{"formula": "monoclinic HfO2(001) after fluorination, with 7.6 F atoms/nm² in bridge sites", "case": "surface F atom (bonded to 2 Hf, and to Zr of the adsorbate; 0.1 Å above the adsorbate-free surface's top heavy atom) beside intact adsorbed ZrCl4, coverage 0.95 × 10¹⁴ cm⁻²", "xc": "r2SCAN+rVV10", "remark": "one of several forms of this termination; the surface is metastable, as it has a lower form", "shortest bond length F-Hf [Å]": 2.17, "longest bond length F-Hf [Å]": 2.20, "bond length F-Zr (to the adsorbate) [Å]": 2.51}